Simulation summary

Compound, Case, Functional, Remark, Thermochemical threshold energy at 0 K [eV]
gas-phase dissociative ionization e⁻ + AlMe3(PH3) → AlMe3 + PH3⁺ + 2 e⁻, -, CCSD(T)//ωB97X-D3(BJ), not checked against measurements, 10.22
gas-phase dissociative ionization e⁻ + AlH2Me → AlH2⁺ + CH3 + 2 e⁻, -, B2GP-PLYP-D3(BJ)//ωB97X-D3(BJ), not checked against measurements, 10.49
the gas-phase dissociative ionization e⁻ + CuCp(PF3) → Cu(PF3) + Cp⁺ + 2 e⁻, -, ωB97M-V//ωB97X-D3(BJ), not checked against measurements, 12.17
the gas-phase dissociative electron attachment e⁻ + TiCl3(NCO) → TiCl2(NCO)⁻ + Cl, -, r²SCAN-D4//ωB97X-D3(BJ), not checked against measurements, 2.36
electron-impact fragmentation of SnOF gas into the cation SnF⁺ and the atomic anion O⁻, -, r²SCAN-D4//ωB97X-D3(BJ), not checked against measurements, 9.46
the gas-phase dissociative electron attachment e⁻ + ZrCl3(Me-amd) → ZrCl2(Me-amd) + Cl⁻, "Me-amd: N,N'-dimethylacetamidinato", B2GP-PLYP-D3(BJ)//ωB97X-D3(BJ), not checked against measurements, 1.32
gas-phase dissociative ionization e⁻ + SnMe3(SiMe3) → SnMe3 + SiMe3⁺ + 2 e⁻, -, ωB97M-V//ωB97X-D3(BJ), not checked against measurements, 9.03
gas-phase dissociative ionization e⁻ + Ru(EtCp)Me(CO) → Ru(EtCp)Me⁺ + CO + 2 e⁻, -, ωB97M-V//ωB97X-D3(BJ), not checked against measurements, 8.52